## Cl₈Na₂SnU (P2/m)
hybrid DFT (HSE06) results
theoretical band gap: 2.11 eV

## DyKMo₂O₈ (Pbcn)
hybrid DFT (HSE06) results
remark: 4f levels left out
theoretical band gap: 5.01 eV

## Eu₂SiS₄ (europium(II) thiosilicate) (P2₁)
hybrid DFT (HSE06) results
theoretical band gap: 2.09 eV

## ordered Hf₀.₇₅Ti₀.₂₅C (Cmmm)
hybrid DFT (HSE06) results
theoretical band gap: 0.00 eV